Formula	Space group	Method	Result
Nb4Ru4Ir	I4/mmm, tetragonal	DFT (r2SCAN)	ε_2 at 3 eV excluding the intraband (Drude) term 29; ε_2 at 5 eV excluding the intraband (Drude) term 13
IrCuZn2	P4/mmm, tetragonal	DFT (r2SCAN)	ε_2 at 0.5 eV excluding the intraband (Drude) term 52; ε_2 at 0.75 eV excluding the intraband (Drude) term 45; ε_2 at 1 eV excluding the intraband (Drude) term 36; ε_2 at 1.25 eV excluding the intraband (Drude) term 21; ε_2 at 1.5 eV excluding the intraband (Drude) term 15; ε_2 at 2 eV excluding the intraband (Drude) term 13